* In2O3 (amorphous), reaction In-O + HCl → In-Cl + H-O of one molecule with one In-O bond, at one 2.02 Å bond picked for a low product, with the attacked In bonded to 5 O, and the leaving O to 3 In at angles of 91° and 119° to the bond, before the molecule comes: r2SCAN+rVV10 (remark: a learned potential made the glass) atoms-in-molecules (AIM) charge on the In undergoing attack 1.89 e, partial charge (Bader) on the leaving O -1.24 e